First-principles data

* S vacancy with added Cl near the interface of amorphous HfO2 on monolayer WS2, at a depth of 1.5 Å in single-layer WS2 from interface 1: TASK (remark: one site in one model; includes a wider rearrangement of the stack; its depth differs with its charge; the same calculation in HSE06 missed its lab check) transition level above valence band of monolayer WS2 (+1/-1) 1.41 eV, transition level above valence band of monolayer WS2 (-1/-2) 1.53 eV